Calculated properties

When tetragonal Al1 B4 N5 [No. 82] (under 8 GPa pressure) is calculated with PBEsol+D3(BJ), the calculated smallest valence-to-conduction band gap at the same k-point is 4.541 eV.

We ran LDA on orthorhombic Ca4 Se1 Te3 [No. 65] and found that its calculated smallest valence-to-conduction band gap at the same k-point is 1.145 eV.

We ran evGW@r2SCAN on orthorhombic Si1 Te1 [No. 36] and found that its calculated smallest valence-to-conduction band gap at the same k-point is 1.323 eV.

When monoclinic As1 I5 Pb4 [No. 12] is calculated with DSH, the calculated smallest valence-to-conduction band gap at the same k-point is 1.406 eV.

We ran r2SCAN+D3(BJ) on trigonal Pt1 S4 Se2 Ti2 [No. 156] (remark: doubtful: the gap is so narrow that the bands may be crossed or inverted) and found that its calculated smallest valence-to-conduction band gap at the same k-point is 0.304 eV.

When tetragonal Ga2 Ge1 Te1 [No. 122] (biaxially strained by +3% in the (001) plane) is calculated with r2SCAN, the calculated smallest valence-to-conduction band gap at the same k-point is 0.358 eV.

When triclinic Mo3 S2 Se3 Te1 [No. 1] (at the lattice parameters of Hf3Se3S2Te) is calculated with HSE06, the calculated smallest valence-to-conduction band gap at the same k-point is 1.106 eV.

We ran DD-RSH-CAM on rhombohedral In1 N2 Sc1 [No. 160] ((0001) in-plane biaxial strain of -1.5%, no out-of-plane cell relaxation) and found that its calculated smallest valence-to-conduction band gap at the same k-point is 2.523 eV.

When orthorhombic Cl6 S1 Tl2 [No. 71] is calculated with HSE06, the calculated smallest valence-to-conduction band gap at the same k-point is 3.188 eV.

When monoclinic N6 Zn1 [No. 14] (uniaxial [010] strain of +1.5%) is calculated with optB88-vdW, the calculated smallest valence-to-conduction band gap at the same k-point is 3.827 eV.

When tetragonal Be1 Li1 P1 [No. 129] is calculated with PBEsol, the calculated smallest valence-to-conduction band gap at the same k-point is 1.523 eV.

When tetragonal Mg1 S2 Zn1 [No. 122] is calculated with HSE06, the calculated smallest valence-to-conduction band gap at the same k-point is 3.957 eV.

We ran PBEsol0 on tetragonal Ba1 F1 Te2 Y1 [No. 123] and found that its calculated smallest valence-to-conduction band gap at the same k-point is 2.106 eV.

We ran r2SCAN+D3(BJ) on triclinic Br1 Cl3 I8 [No. 1] (biaxially strained by -0.75% in the (100) plane) and found that its calculated smallest valence-to-conduction band gap at the same k-point is 1.671 eV.

We ran HSE06 on orthorhombic Br4 Cs3 Rb1 [No. 65] and found that its calculated smallest valence-to-conduction band gap at the same k-point is 5.435 eV.

When tetragonal Mg5 O6 Zn1 [No. 123] ((001) in-plane biaxial strain of +3%, no out-of-plane cell relaxation) is calculated with RS-DDH, the calculated smallest valence-to-conduction band gap at the same k-point is 6.015 eV.